Simulation summary

Within rVV10, orthorhombic Cr2Te2BrI [Pmm2, orthorhombic] is found to have a heat of formation of -0.46 eV/atom.
the rhombohedral TlAsTe2(11-20) surface [R3m, rhombohedral] (4.2 Å thick film) was studied in HSE06, where its computed bandgap equals 1.70 eV. In experiments on bulk TlAsTe2 (amorphous), the optical gap is 0.62 eV (300 K).
The (110) surface of chalcopyrite CuGaTe2 [I-42d] (6.4 Å film) was studied in r2SCAN, where its E_vac − E_CBM equals 4.69 eV.
A neutral Zn interstitial (Zn_{i}) in rhombohedral MgZn3S2Se2 [R3m, rhombohedral] (calculated in a cell of 32 atoms) was studied in v2-sregTM, where its computed widest gap in the density of states around EF equals 0.802 eV and its computed energy separation between the highest filled and lowest empty states equals 0.127 eV.
The (110) surface of Cd2SnO4 [C2/m] (12.5 Å film) was studied in r2SCAN+rVV10 (remark: doubtful: the cells may differ in a second way, such as a distortion that only some of them made, so their differences needn't come from the stated change), where its surface energy γ equals 0.85 J/m^2.
Within v2-sregTM, the (010) surface of Sc2SbBi [Pbcm] (7.2 Å film) is found to have a computed bandgap of 0.00 eV.
Within PET-OMat-S (machine-learned potential), a Ta atom occupying a Zr lattice site (TaZr) in tetragonal Zr2Fe2In [P4/mbm, tetragonal] (on 1 of 12 sublattice sites) is found to have a substitution energy E_sub of 0.70 eV.
orthorhombic Sc8MnFeCu6 [Fmmm, orthorhombic] was studied in PET-OMat-S (machine-learned potential), where its heat of formation equals -0.20 eV/atom.
Within optB88-vdW, the (111) surface of Hf6Zr2N [Fm-3m] (15.4 Å film) (remark: doubtful: it includes the strain energy of another functional's geometry) is found to have a surface energy γ of 1.96 J/m^2.
Within r2SCAN, trigonal CoAl11 [P-3m1, trigonal] is found to have a DOS within ~0.4 eV of EF of 0.419 states/eV per atom, a spin polarization around the Fermi energy of -12.87 % and a largest local spin magnetic moment μ_spin of 1.067 μ_B.
tetragonal VNi [P4/nmm, tetragonal] was studied in MEAM (force field), where its Voigt–Reuss–Hill shear modulus equals 71.19 GPa, its E_VRH equals 189.5 GPa, its c11 equals 211.1 GPa, its c12 equals 175.2 GPa, its c13 equals 146.8 GPa and its c33 equals 346.8 GPa.
Within LDA, a neutral vacancy on the Ga sublattice (VGa) (site 3 of 4) in monoclinic InGa4N5 [Cm, monoclinic] (calculated in a cell of 30 atoms) is found to have a total magnetic moment per cell of 3 μ_B and a largest local spin magnetic moment μ_spin of 0.714 μ_B.
Within BEEF-vdW, a neutral vacancy on the Ag sublattice (VAg) in tetragonal Ba2SrAg2 [P4/mbm, tetragonal] (calculated in a cell of 30 atoms) is found to have a DOS within ~0.4 eV of EF of 0.831 states/eV per atom.
A neutral vacancy on the Ni sublattice (VNi) in tetragonal MgCoNi2C [P4/mmm, tetragonal] (relative to the pure elements, supercell of 30 atoms) was studied in BEEF-vdW (remark: doubtful: it includes the strain energy of another functional's geometry), where its E_form equals 0.52 eV.
Within r2SCAN, a substitutional Ti atom (Ti_{V}) in cubic V [Im-3m, cubic] (12.5% Ti-doped) is found to have an a-axis length of 3.015 Å, a mean distance between the dopant and its 8 nearest neighbours of 2.611 Å and a relative variation of the volume per atom of 3.192 %.
Within HISS, orthorhombic K2Pd3Se4 [Fmmm, orthorhombic] is found to have a computed bandgap of 1.72 eV.
monoclinic Cu2Ag4Au2Al [Cm, monoclinic] was studied in SG4, where its DOS within ~0.4 eV of EF equals 0.300 states/eV per atom.
trigonal BaCaAsP [P3m1, trigonal] was studied in r2SCAN, where its θD from elastic constants equals 279.1 K.
Within vdW-DF-C09, tetragonal FePtCu2 [I-4m2, tetragonal] is found to have a DOS within ~0.4 eV of EF of 0.713 states/eV per atom, a spin polarization around the Fermi energy of -58.79 % and a largest local spin magnetic moment μ_spin of 3.005 μ_B.
RuIr3 [P63/mmc] was studied in r2SCAN+SOC, where its DOS within ~0.2 eV of EF equals 1.062 states/eV per atom.
An In atom occupying a Mg lattice site (InMg) in tetragonal BaMgGa [P4/nmm, tetragonal] (on 1 of 8 sublattice sites) was studied in PBEsol+D3(BJ), where its DOS within ~0.4 eV of EF equals 0.675 states/eV per atom.
Within r2SCAN, the (100) surface of PuOF [P4/nmm] (9.8 Å film) is found to have a largest local spin magnetic moment μ_spin of 5.011 μ_B.
Within PBEsol, an O atom occupying a N lattice site (ON) (site 2 of 2) in trigonal Ti8Al4CN3 [P-3m1, trigonal] (11.1% O-doped) is found to have a DOS within ~0.4 eV of EF of 0.439 states/eV per atom.
The (10-10) surface of LiYCu2P2 [P-3m1] (6.8 Å film) was studied in r2SCAN, where its avg. NN distance rNN equals 2.343 Å, its film thickness measured between the outermost atomic centers equals 5.530 Å and its shortest interatomic distance equals 2.192 Å.
Within LDA, monoclinic ZnCdHg6Te8 [Pm, monoclinic] (remark: doubtful: it includes the strain energy of another functional's geometry) is found to have an excess enthalpy over a mechanical mixture of Pmn21 CdHg3Te4 and Pmn21 ZnHg3Te4 of 1.974 meV/atom.
Within LDA, a slab model of the (11-20) surface of NaTiS2 (film thickness ~10 Å) is found to have a DOS within ~0.2 eV of EF of 0.453 states/eV per atom.
Within r2SCAN, the tetragonal LaIr2GaGe(100) surface [P4/nmm, tetragonal] (10.5 Å thick film) is found to have a computed bandgap of 0.00 eV.
Within r2SCAN, MgRh2Bi4 [R-3m] is found to have a V/N of 24.4 A^3/atom.
Within MS0, a Se atom occupying a Li lattice site (SeLi) in ilmenite LiNbO3 (on 1 of 8 sublattice sites) is found to have a total magnetic moment per cell of 0.999 μ_B and a largest local spin magnetic moment μ_spin of 0.376 μ_B.
Within HSE06, the monoclinic AgCdInSe3(010) surface [Cm, monoclinic] (4.3 Å thick film) is found to have an avg. NN distance rNN of 2.545 Å, a film thickness measured between the outermost atomic centers of 2.912 Å and a shortest interatomic distance of 2.514 Å.
The (10-10) surface of Pd3Cu [P63/mmc] (9.3 Å film) was studied in PBEsol (remark: doubtful), where its DOS within ~0.2 eV of EF equals 1.240 states/eV per atom.
A neutral B vacancy in YPd3AuB [P-31m] (36-atom cell, from the pure elements) was studied in PET-MAD-S 1.6 (machine-learned potential), where its E_form equals 0.38 eV.